Computed values

a-InGaZnO₄ (low density, 5.24 g/cc), O atom (bonded to 1 In, 1 Ga and 1 Zn; 3.28 Å from the defect) at an O vacancy holding one H (charge -1; as H on metal; the missing O was bonded to 1 In and 2 Zn; nearest metals Zn at 1.9 Å, In at 2.4 Å, Zn at 2.8 Å, Ga at 3.2 Å and Ga at 3.4 Å) / LAK on r²SCAN geometries (remark: such values missed their lab check; a learned potential made the glass; metals trap two of the electrons, and in HSE06 such forms are almost never as stable as charge +1) / C_Q (e²qQ/h) of ¹⁷O: 3.37 MHz